At the SCAN level, a neutral germanium vacancy in GeSi5 (space group P3m1) (24-site supercell) (remark: doubtful) shows a cell spin magnetic moment of 0.221 μB and a largest local spin magnetic moment μ_spin of 0.104 μB. According to PET-OMat-S (machine-learned potential), a neutral tin vacancy in PbSnSTe (space group R3m) (28-atom host supercell, chemical potentials taken from the elemental phases) has a ΔEf of 0.93 eV. At the GGA-PBE level, a neutral nitrogen vacancy in δ′-Ti2N (Ti-rich limit, 30-atom supercell) (remark: doubtful: it includes the strain energy of another functional's geometry) shows a ΔEf of 0.41 eV. According to GGA-PBE, Zn2TeS (space group P-4m2) has a theoretical density of 4.909 g/cm³, an average nearest-neighbor distance ⟨dNN⟩ of 2.470 Å, an average distance between Te and its 4 nearest neighbours of 2.626 Å and an average distance between S and its 4 nearest neighbours of 2.417 Å.